Computed values

r2SCAN+SOC run on In2Ga3As5 (space group C2) finished: polycrystalline transverse sound velocity = 2.671 km s⁻¹, elastic Debye temperature θD = 302.6 K
DFT (r2SCAN) run on Al2PAs (space group Pmn21) finished: polycrystalline transverse sound velocity = 3.983 km s⁻¹, elastic Debye temperature θD = 472.8 K
DFT (PBEsol) run on InGaAlN3 (space group P3m1) finished: polycrystalline transverse sound velocity = 3.780 km s⁻¹, elastic Debye temperature θD = 542.9 K
Tersoff (force field) run on diamond-cubic Ge (space group Fd-3m) finished: polycrystalline transverse sound velocity = 3.300 km s⁻¹, elastic Debye temperature θD = 383.3 K [experiment: transverse speed of sound 3.1 km/s (293 K), Debye temperature 360 K (approximate value)]